r²SCAN+rVV10 gives SrPbW2O8 (I-4) a directional harmonic mean hole mass ⟨1/mh*⟩⁻¹ of 2.510 m_0. DFT-r2SCAN predicts that ZrCuAl (#189) has an atomic volume of 16 Å^3/atom. DFT-PBEsol predicts that CaAg2Se4 (I41/a) (at 3 GPa) has an atomic volume of 22 Å^3/atom. MACE-MPA-0 (machine-learned potential) gives MnRu4Pb3 (#139) ((001) in-plane biaxial strain of +0.8%) an E(ε) − E(0) of 1.632 meV/atom and a mean in-plane stress σ∥ (positive = tensile) of 1.893 GPa.